DFT results

| Crystal | Space group | System | Functional | Result |
|---|---|---|---|---|
| Zn2Al2Se5 | P-3m1, No. 164 | - | rVV10 | harmonic mean of the directional hole effective masses 0.595 m_0; polycrystalline shear modulus in the Voigt-Reuss-Hill approximation 20.05 GPa; Hill Young's modulus E_H 51.78 GPa; C11 92.35 GPa; C12 36.63 GPa |
| Ta2NbCN2 | Ama2, No. 40 | cell parameters taken from Ta2VCN2 | PBEsol+DMFT | largest lasting magnetic moment of any d shell in the paramagnetic regime 0.000 μB; max. d-shell μ_inst 1.597 μB; quasiparticle mass enhancement 1/Z 1.018 |